Simulation summary

[GGA-PBEsol] C2SiTi(10-10) surface [No. 186], t_film = 11.2 Å: γ_surf = 2.1 J/m^2
[PBE+D3] hexagonal La2O3 [P-3m1], (0001) surface, 6.0 Å film: γ_surf = 1.0 J/m^2
[SevenNet-l3i5+D3(BJ) (machine-learned potential)] ilmenite-type KO3Sb(10-11) surface, t_film = 4.5 Å: γ_surf = 0.7 J/m^2
[GGA-PBEsol] wurtzite AlSb(10-10) surface, t_film = 3.8 Å: γ_surf = 0.5 J/m^2
[GGA-PBE] ordered Sb2Se1.5Te1.5(010) surface [No. 12], t_film = 6.2 Å: γ_surf = 0.3 J/m^2
[GGA-PBEsol] Cu2IN(100) surface [No. 5], t_film = 4.7 Å: γ_surf = 0.5 J/m^2
[PET-MAD-S 1.6 (machine-learned potential)] ordered Sc0.5In0.5N(110) surface [No. 123], t_film = 6.9 Å: γ_surf = 1.1 J/m^2
[PET-OMat-S (machine-learned potential)] intermetallic Ga2AuBi3(11-20) surface [No. 191], t_film = 10.9 Å: γ_surf = 0.2 J/m^2